Computed values

Formula, Symmetry, System, Method, Result
orthorhombic ordered Ge1.5Si1.5N4, Imm2, biaxially strained by +3% in the (001) plane, DFT-LDA, maximum distance from Ge to its first-shell neighbors 2.010 Å; strain perpendicular to the (001) plane -2.285 %
tetragonal BaHf2O6Sr, P4/mmm, biaxially strained by -0.8% in the (110) plane, PET-OMAD-S (machine-learned potential), V/N 13.9 Å³ per atom
MoSTe, -, "2D sheet, in-plane strain: +1.5%, biaxial", DFT (PBEsol), calculated smallest direct gap 1.379 eV
HfNiSi4, Amm2, at 4 GPa, DFT (PBE), lattice parameter along the a axis 3.645 Å; lattice parameter b 3.590 Å; c-axis length 12.96 Å; volumetric mass density 6.845 g cm⁻³; mean nearest-neighbor separation 2.482 Å